Calculated properties

Q: What does B3LYP-D4/C-PCM with 12 explicit outer waters give for [Cu(H3SiO4)2]⁻ dissolved in water (linear, singlet, ligand bound by 2 O, protonated at O ×6; ligand, in any protonation state: silicate)?
A: The mean copper–ligand oxygen bond length is 1.875 angstrom, the number of H-bonds donated by the solute to the outer waters is 4 and the number of H-bonds accepted by the solute from the outer waters is 7.